Co₃Si (Pm-3m), under biaxial strain of +1.5% in the (111) plane
functional: PBEsol
electronic DOS in a window of about ±0.2 eV centered on the Fermi energy: 1.422 states/eV per atom
mean Fermi velocity ⟨v_F⟩: 1.858 10⁵ m/s
spin polarization near the Fermi level: -36.58 %
largest single-site spin moment (m_max): 0.424 μB
energy relative to the unstrained structure: 7.734 meV per atom
average in-plane stress (tensile positive): 7.697 GPa